Within HSE06 on r2SCAN geometries, a Zn atom (bonded to 4 O; 3.22 Å from the defect) at an O vacancy holding one H (charge -1; as H on metal; the missing O was bonded to 1 In, 1 Ga and 2 Zn; nearest metals Ga at 1.7 Å, Zn at 2.0 Å, Zn at 2.4 Å, In at 3.1 Å and Ga at 3.2 Å) in amorphous InGaZnO4 (remark: such values missed their lab check; a learned potential made the glass; it may ionize in a larger cell; metals trap two of the electrons, and in HSE06 such forms are almost never as stable as charge +1) is found to have a nuclear quadrupole coupling constant C_Q of ⁶⁷Zn of 21.9 MHz.